{"compound": "chalcopyrite ZnSiAs₂", "space_group": "I-42d, no. 122", "method": "ensemble Monte Carlo (on r2SCAN's valleys corrected by HSE06)", "electron drift velocity v_d at E = 100 kV/cm [10⁷ cm/s]": 0.78}
{"compound": "InAl₂P₃ (indium aluminum phosphide)", "space_group": "Cc, no. 9", "method": "ensemble Monte Carlo (on r2SCAN's valleys corrected by HSE06)", "electron drift velocity v_d at E = 100 kV/cm [10⁷ cm/s]": 1.27}
{"compound": "SrZn₂As₂ (strontium zinc arsenide)", "space_group": "P-3m1, no. 164", "method": "ensemble Monte Carlo (on r2SCAN's valleys corrected by HSE06)", "remark": "with couplings borrowed from higher states", "electron drift velocity v_d at E = 100 kV/cm [10⁷ cm/s]": 0.79}
{"compound": "Al₄SbAs₃", "space_group": "P-43m, no. 215", "method": "ensemble Monte Carlo (on r2SCAN's valleys corrected by HSE06)", "electron drift velocity v_d at E = 100 kV/cm [10⁷ cm/s]": 1.32}
{"compound": "MgGeP2", "space_group": "I-42d", "method": "ensemble Monte Carlo (on r2SCAN's valleys corrected by HSE06)", "electron drift velocity v_d at E = 100 kV/cm [10⁷ cm/s]": 0.86}